Within SevenNet-0 (machine-learned potential), NiCuCoRh (Pmm2) (ordered, space group Pmm2, 100% unlike pairs) is found to have an E − E(Pmm2 order, 50% unlike pairs) of -14.91 meV per atom.